With HSE06+D3, we obtain for C<sub>4</sub>H<sub>9</sub>N<sub>5</sub> [No. 15] (-0.5% biaxial strain in the (001) plane) a longest H bond length in the first coordination shell of 1.092 Å and a (001) out-of-plane strain of 0.518 %. Calculations on C<sub>8</sub>H<sub>18</sub>N<sub>2</sub>O<sub>4</sub> [No. 12] (at 6 GPa) with r²SCAN+D3(BJ) yield a longest H bond length in the first coordination shell of 1.089 Å and a volumetric strain of -18.39 %. Calculations on C4H8N10O8 [P-1] (+3% biaxial strain in the (001) plane) with r²SCAN+D3(BJ) yield a longest H bond length in the first coordination shell of 1.037 Å and a (001) out-of-plane strain of -3.116 %. Calculations on H6InGaN2F6 [Cm] (+2% biaxial strain in the (001) plane) with DFT (r2SCAN) yield a longest H bond length in the first coordination shell of 1.028 Å and a (001) out-of-plane strain of -1.692 %. With HSE06+D3, we obtain for C<sub>26</sub>H<sub>34</sub>N<sub>4</sub> [No. 2] a longest H bond length in the first coordination shell of 1.106 Å. Calculations on C16H11BrO [P21/c] with HSE06+D3 yield a longest H bond length in the first coordination shell of 1.095 Å. With HSE06+D3, we obtain for C<sub>4</sub>H<sub>5</sub>NO<sub>3</sub> [No. 19] (at 4 GPa) a longest H bond length in the first coordination shell of 1.089 Å and a volumetric strain of -16.06 %. Calculations on C<sub>10</sub>H<sub>6</sub>B<sub>2</sub>F<sub>4</sub>N<sub>4</sub> [No. 12] (at 6 GPa) with r²SCAN+D3(BJ) yield a longest H bond length in the first coordination shell of 1.073 Å and a volumetric strain of -17.98 %. With rVV10, we obtain for C<sub>20</sub>H<sub>17</sub>N<sub>3</sub>O<sub>3</sub> [No. 1] a longest H bond length in the first coordination shell of 1.102 Å. With HSE06+D3, we obtain for C<sub>7</sub>H<sub>8</sub>N<sub>4</sub>S [No. 4] (-3% biaxial strain in the (001) plane) a longest H bond length in the first coordination shell of 1.092 Å. With r²SCAN+D3(BJ), we obtain for C<sub>3</sub>H<sub>5</sub>AuClN [No. 11] (at 1 GPa) a longest H bond length in the first coordination shell of 1.093 Å and a volumetric strain of -6.684 %. Calculations on C7H3IN4 [P21] (at 3 GPa) with r²SCAN+D3(BJ) yield a longest H bond length in the first coordination shell of 1.079 Å and a volumetric strain of -13.62 %.